## low-density a-InGaZnO$_{4}$ model with ρ = 4.75 g·cm⁻³, Ga atom (neighbours O at 1.81, 1.84 and 1.92 Å; H at 1.63 Å; nearest metal Zn at 2.95 Å; 1.63 Å from the defect) at an O vacancy holding one H (charge +1; as H on metal; the missing O was bonded to 2 Ga and 1 Zn; nearest metals Zn at 2.0 Å, Ga at 2.5 Å, Ga at 3.3 Å, In at 3.6 Å and In at 3.7 Å)
r2SCAN results
remark: such values missed their lab check; a learned potential made the glass; includes a lasting rearrangement of the glass
gallium-71 quadrupolar coupling C_Q: -19.5 MHz
η$_{Q}$: 0.80